* InGaZnO4 in a low-density amorphous state at 5.53 g/cm³, Zn atom (neighbours O at 1.95, 1.96, 1.98 and 2.09 Å; nearest metal Zn at 2.89 Å; 2.54 Å from the defect) at interstitial H (charge +1; as a hydroxyl; nearest metals Zn at 2.5 Å, In at 2.6 Å, Zn at 2.6 Å, Ga at 2.7 Å and Zn at 2.9 Å): r2SCAN (remark: such values missed their lab check; a learned potential made the glass; the structure isn't a minimum in HSE06; includes a lasting rearrangement of the glass) quadrupole coupling C_Q of ⁶⁷Zn 26.0 MHz, field-gradient asymmetry η 0.77